| formula | case | functional | remark | result |
|---|---|---|---|---|
| wurtzite GaN with Mg on 4.17% of the cation sites and Ti on 4.17% of the cation sites | stress-free, one quasi-random Ga44Mg2Ti2N48 cell | r²SCAN+rVV10 | - | average Bader charge of Ga 1.66 e; average Bader charge of Mg 1.70 e; average Bader charge of Ti 2.05 e; average Bader charge of N -1.68 e |
| bare ruthenium(0001) | reaction TiCl4 → TiCl3* + Cl* at a full inhibitor layer of acetic acid (bound by AcOH → C2H3O2* + ½ H2; 7.6 per nm²), less one molecule per cell,, lateral cell area 1.57 nm², under 10 Pa of gas | transition-state theory on optB88-vdW//r²SCAN+rVV10 | not checked against measurements; from a constrained structure, not a true saddle; includes a rearrangement of the surface; the top may be a constrained point on the way into the layer; with estimated vibrations | log10[k(250 °C)/s⁻¹] for the adsorbed precursor state reacting 4.4 |
| inward diffusion of C at the Al-terminated θ-CuAl2(001) surface | 1.4 C atoms/nm², from its most stable site on the surface to that up to 2.15 Å deep | rev-vdW-DF2 | not checked against measurements | overall activation energy (no ZPE) 1.20 eV; ZPE-corrected barrier minus uncorrected barrier -0.02 eV; pre-exponential factor at 300 °C 8.2e+12 s⁻¹ |
| bare Ir(111) | Cl atom (bonded to Si, and to Ir of the surface; Cl-Si 2.18 Å, Cl-surface Ir 2.49 Å) of intact adsorbed SiHCl3, coverage 0.98 per nm² | PBEsol ΔSCF on r²SCAN+rVV10 geometries | not checked against measurements; partly dissociated, with a bond stretched by over 18%; at best metastable, as a reacted form is lower | chemical shift of the chlorine 2p3/2 binding energy relative to chlorine bonded to silicon in SiHCl₃ vapour, corrected by adding the work function of the adsorbate-free surface -1.97 eV |
| amorphous multicomponent oxide with In, Ga and Zn cations in a mole ratio of 2:1:2 | O atom (bonded to 1 In and 2 Zn; 3.06 Å from the defect) at interstitial H (charge -1; as H on metal; nearest metals In at 1.8 Å, Zn at 1.8 Å, In at 3.0 Å, Zn at 3.1 Å and Zn at 3.2 Å) | r2SCAN | such values missed their lab check; a learned potential made the glass; usually not the lowest form at this charge | NQCC C_Q for ¹⁷O 4.47 MHz; electric field gradient asymmetry parameter 0.69 |
| a-InGaZnO₄ | Ga atom (bonded to 5 O; 3.56 Å from the defect) at an O vacancy (charge +2; the missing O was bonded to 1 In, 1 Ga and 2 Zn; nearest metals Ga at 2.0 Å, Zn at 2.1 Å, Zn at 2.2 Å, In at 2.4 Å and Ga at 3.5 Å) | HSE06 on r²SCAN geometries | such values missed their lab check; a learned potential made the glass | ⁷¹Ga quadrupolar coupling constant C_Q -18.1 MHz |
| bare copper(111) | reaction Hf(NMe2)4 → C8H23HfN4* + H* (by C-H scission; Hf(NMe2)4 = tetrakis(dimethylamido)hafnium) at a full inhibitor layer of 1-octanethiol (bound by OctSH → C8H17S* + ½ H2; 6.1 per nm²), lateral cell area 1.48 nm², under 10 Pa of gas | transition-state theory on r²SCAN+rVV10 | not checked against measurements; a structure isn't fully relaxed; a surface atom is drawn up, over an unknown barrier; from a constrained structure, not a true saddle; its electronic state is in doubt; with estimated vibrations | base-10 logarithm of the Arrhenius A factor for reaction from the adsorbed precursor state in s⁻¹ at 250 °C 9.9; log10[k(250 °C)/s⁻¹] for the adsorbed precursor state reacting -36.7 |
| bare alpha-Al₂O₃ (0001) | Si atom (in I3Si; bonded to 3 I, and to O of the surface) of reacted SiI4 (split into I3Si (on Al and O) and I (on Al)), 0.73 nm⁻² coverage | r²SCAN+rVV10 | other products may be lower | shortest Si–I bond length 2.43 Å; maximum bond distance r_max(Si–I) 2.55 Å; Si–O bond length to the surface 1.56 Å; z coordinate relative to the highest non-hydrogen atom of the slab without adsorbate 3.1 Å |